DFT results

Crystal	Space group	System	Functional	Result
tetragonal Pd4La2Sb3As	P-4m2, no. 115	-	PBEsol+DMFT	largest local d moment surviving at long times in the paramagnet 0.020 μ_B; highest instantaneous on-site magnetic moment of the d electrons 0.740 μ_B
hexagonal CoFeAs	P-62m, no. 189	Ni(Fe), 1 in 9	PBEsol+DMFT	largest local d moment surviving at long times in the paramagnet 1.678 μ_B; highest instantaneous on-site magnetic moment of the d electrons 2.237 μ_B
rhombohedral Co3Ge2	R-3m, no. 166	-	PBEsol+DMFT	largest local d moment surviving at long times in the paramagnet 0.277 μ_B; highest instantaneous on-site magnetic moment of the d electrons 1.417 μ_B; effective mass enhancement 1.549
Ta2Fe3Sn	P63/mmc	-	PBEsol+DMFT	largest local d moment surviving at long times in the paramagnet 1.251 μ_B; highest instantaneous on-site magnetic moment of the d electrons 2.099 μ_B